r²SCAN run on Au₄TeSeS₆ (space group P1), cell parameters taken from Ag₄TeSeS₆ finished: calculated band gap = 1.13 eV
AM05 run on Si₂CGe (space group Cmm2), +3% [001] uniaxial strain, lateral dimensions fixed finished: calculated band gap = 0.00 eV
HSE06+D3(BJ) run on AlSF (space group P2₁/m) finished: calculated band gap = 5.31 eV
LDA+SOC run on WReSe₄ (space group P3̄m1), at 6 gigapascals finished: calculated band gap = 0.00 eV
OFR2 run on ReTi₂SSe₅ (space group Cm) finished: calculated band gap = 0.00 eV
HSE run on Al₃ReZr₃Si₂ (space group P6̄2m), +1% strain applied along the [0001] axis finished: calculated band gap = 0.00 eV
r²SCANh+SOC run on Al₂B₄As₃PSb₂ (space group Cm), -1.5% strain applied along the [010] axis finished: calculated band gap = 0.90 eV
r²SCAN run on PbAl₄Co₅ (space group P4/mmm) (remark: doubtful) finished: calculated band gap = 0.00 eV